Simulation summary

RPBE//r2SCAN+rVV10 run on hydroxylated α-Al2O3(0001) with 15.3 bridging OH/nm², reaction O-H* + SiMe3(OEt) → O-SiMe3* + EtOH (first ligand exchange), surface cell area 1.37 nm² (remark: r2SCAN+rVV10 missed its lab check on barriers) finished: ΔE‡ (from the adsorbed state) = 2.03 eV, apparent activation energy (TS relative to the separated reactants) = 2.33 eV, ΔE‡_rev (referenced to an intermediate) = 0.03 eV, overall barrier height, largest energy difference between any state and a later, higher one, counting desorption = 2.33 eV
harmonic transition-state theory on r2SCAN+rVV10//rev-vdW-DF2 run on the reaction SiHOCH(CH2N(CH3)2)(CH3)* → SiOCH(CH2N(CH3)2)(CH3)* + H* on Si-terminated NiSi2(111) (remark: the same calculation in rev-vdW-DF2 missed its lab check on barriers) finished: log10 of the forward rate constant in s⁻¹ at 200 °C = 10.6, log10 of the forward rate constant in s⁻¹ at 300 °C = 11.1, log10 of the forward rate constant in s⁻¹ at 400 °C = 11.4, log10 of the reverse rate constant in s⁻¹ at 300 °C, per site at unit coverages = 10.0
optB88-vdW//r2SCAN+rVV10 run on pristine TiN(100), MoO2Cl2 adsorbed on a full inhibitor layer of acetic acid (bound by AcOH → C2H3O2* + ½ H2; 5.6 per nm²), 1.78 nm² surface unit cell (remark: not checked against measurements; the adsorbed precursor is ionized, so this holds only at about one per cell) finished: energy of molecular adsorption, with negative values meaning bound = -0.79 eV
RPBE ΔSCF on r2SCAN+rVV10 geometries run on gaseous trimethoxy(phenyl)silane (SiPh(OMe)3), C atom (bonded to 2 C and Si), free molecule finished: C 1s XPS binding energy on the vacuum scale with single-line experimental calibration = 289.52 eV, C 1s XPS peak shift in binding energy, referenced to C with 4 bonded H neighbours in CH4 vapour = -1.32 eV
r2SCAN+rVV10 run on AlN(10-10), with one F on each top Al and one H on each top N, after adsorbing 6.5 HF per nm², surface unit cell of 0.93 nm² (remark: a rebuilt layer, which a real surface needn't reach) finished: back-bond scission count per cell = 8
PBEsol (partly with r2SCAN force constants) + T-matrix and Boltzmann transport run on zinc-blende AlAs (F-43m), boron at the arsenic position (B_As), defects of charge -2 at 1 × 10²⁰ cm⁻³, no scattering by free electrons or holes (remark: the same calculation in r2SCAN missed its lab check on dopants that give free carriers; the defect's scattering is probably a little low) finished: lattice thermal conductivity reduction at 300 K = 42 %, added lattice thermal resistivity Δ(1/κL) at 300 K = 10 m K/kW
B2GP-PLYP-D3(BJ)//ωB97X-D3(BJ) run on gas-phase dissociative electron attachment e⁻ + Ru(CO)3(CNMe) → Ru(CO)2(CNMe)⁻ + CO, CNMe: methyl isocyanide (remark: not checked against measurements) finished: thermodynamic threshold energy at 0 K = 0.57 eV
transition-state theory on optB88-vdW//r2SCAN+rVV10 run on methyl-functionalized amorphous SiO2 (model of SiOCH) with 2.8 Si-CH3/nm² and 1.4 OH/nm², reaction O-H* + Ru(cymene)(chd) → O-Ru(chd)(cymene·H)* (Ru(cymene)(chd) = (1,3-cyclohexadiene)(p-cymene)ruthenium) at a full inhibitor layer of bis(dimethylamino)dimethylsilane (bound by SiMe2(NMe2)2 + H* → SiC4H12N* + C2H7N; 0.7 per nm²), surface cell area 1.45 nm², p = 10 Pa (remark: not checked against measurements; an unconfirmed saddle; one patch of a glass that a learned potential made; the slab may have a lower form; with estimated vibrations) finished: log10 of the surface reaction rate constant relative to the adsorbed state, k in s⁻¹, T = 250 °C = -3.8
ωB97M-V//ωB97X-D3(BJ) run on gaseous BH2(OEt), name: ethoxyborane (remark: not checked against measurements) finished: vertical ionization energy = 11.14 eV, adiabatic ionisation energy = 10.10 eV
PBEsol ΔSCF on r2SCAN geometries run on rutile SnO2 (P42/mnm), Ga on Sn's site next to interstitial H, charge 0, atom: O with 1 H at 0.98 Å, 2 Sn at 2.17 Å and 1 Ga at 2.24 Å, 1.0 Å from the defect (remark: such values missed their lab check) finished: ΔEB(O 1s) relative to the perfect crystal = 1.68 eV
rev-vdW-DF2 run on reaction Ni(iPr-amd)2* → Ni(CH3CH(CH2)NC(CH3)NCH(CH3)CH3)(iPr-amd)* + H* on Al/Ni-terminated NiAl(110) precovered with 8.5 H per nm², 1.64 nm² cell, iPr-amd: N,N'-diisopropylacetamidinate finished: TS C···H distance (bond cleavage) = 1.59 Å, ν_imag of the transition state (magnitude, slab frozen) = 1127 cm-1, q_Bader(ads) at the TS = -0.70 e, ZPE difference between transition state and initial state = -0.21 eV
r2SCAN+rVV10 run on LaF3(0001), reaction La* + 3 F* + Si(CH3)3(OCH3)(g) → La vacancy + LaF2(OCH3)(g) + SiF(CH3)3(g) at a top La atom (originally bonded to 9 F), 1.33 nm² cell (remark: this method missed its lab check on which materials etch) finished: overall reaction energy, normalized per atom removed = 6.39 eV
r2SCAN meta-GGA run on InGaZnO4 in the amorphous state, O atom (bonded to 1 In, 1 Ga and 1 Zn; 3.24 Å from the defect) at an O vacancy (charge 0; the missing O was bonded to 3 In and 1 Ga; nearest metals In at 1.9 Å, In at 2.0 Å, In at 2.5 Å, Ga at 2.5 Å and Ga at 2.9 Å) (remark: not checked against measurements; a learned potential made the glass; with the core hole its sign may differ) finished: initial-state chemical shift of the O 1s binding energy from its mean in the defect-free film = -0.23 eV, O 1s binding energy shift in the initial-state approximation, relative to the same atom without the defect = 0.15 eV
HSE06 on r2SCAN+rVV10 geometries run on Dy-doped monoclinic ZrO2 (P21/c) with Dy on 6.25% of cation sites and charge-compensating vacancies on 1.56% of O sites, 0 GPa, Zr30Dy2O63 quasirandom supercell, single configuration (remark: not checked against measurements; 4f levels left out) finished: theoretical band-gap energy (counting any defect levels) = 5.1 eV
scalar-relativistic Hartree-Fock run on isolated neutral Zn–Ba diatomic system, lowest electronic state found, head-on collision, vs. center-of-mass energy (remark: not checked against measurements) finished: classical turning point at 1 eV = 2.804 Å, classical turning point at 3 eV = 2.342 Å, classical turning point at 10 eV = 1.841 Å, classical turning point at 30 eV = 1.474 Å, classical turning point at 100 eV = 1.140 Å, classical turning point at 300 eV = 0.891 Å
r2SCAN+rVV10 run on polar o-phase (Pca21) ZrO2 (100) film with 8 layers of metal ions and vacuum on both sides, polar axis along c, clean surfaces (remark: not checked against measurements) finished: surface formation energy (mean of both faces) = 1.8 J m⁻², E − E(bulk monoclinic P21/c) = 391.0 meV per cation, E(parent bulk) − E(monoclinic P21/c bulk) = 34.8 meV per cation, absolute value of the vacuum-level discontinuity across the film = 0.00 eV